DFT results

| Formula | Symmetry | Case | Functional | Remark | N(E) within ~0.2 eV of E<sub>F</sub> [states/eV per atom] |
|---|---|---|---|---|---|
| trigonal AgCuZn<sub>3</sub> | P3m1 | (11-20) slab, 4.2 Å thin film | DFT (LDA) | doubtful | 0.413 |
| trigonal Ge<sub>6</sub>SiC | P3m1 | (11-20) slab, 5.7 Å thin film | DFT (LDA) | - | 0.382 |
| orthorhombic WGeSi | Fmm2 | (010) slab, 20.9 Å thin film | DFT-PBE | - | 0.453 |
| φ-AgIn2 | I4/mcm | (101) surface, 11.2 Å film | DFT-PBEsol | doubtful | 0.372 |
| hcp Hf | P63/mmc | (0001) surface, 12.6 Å film | WC | - | 1.140 |
| monoclinic AgAl | P2/m | (100) slab, 13.5 Å thin film | DFT-PBE | - | 0.339 |
| monoclinic Mg<sub>2</sub>Zn | C2/c | (001) slab, 5.0 Å thin film | DFT-PBE | - | 0.509 |
| TaNiAl2 | I-4m2 | (100) surface, 7.6 Å film | DFT-PBE | - | 0.824 |
| orthorhombic NiGe | - | (100) slab, 5.4 Å thin film | DFT-PBEsol | - | 0.683 |
| 6R-TaS<sub>2</sub> | R3m | sheet, thickness 1 layer | DFT-PBE | - | 0.751 |
| W2Mo | Fmmm | (001) surface, 13.5 Å film | PW91+SOC | - | 0.643 |
| orthorhombic ZrTiSi<sub>2</sub> | Pmc2<sub>1</sub> | (010) slab, 10.3 Å thin film | DFT-PBE | - | 0.724 |